Computed values

Compound  Functional  Remark  log10(k∞/s⁻¹) at 200 °C  log10(k∞/s⁻¹) at 300 °C  log10(k∞/s⁻¹) at 400 °C
gas-phase reaction Sc(iPr)3 → ScH(iPr)2 + propene  transition-state theory on r2SCAN-D4//PBE0-D3(BJ)  not checked against measurements; the saddle lies below the separated products  5.5  6.8  7.7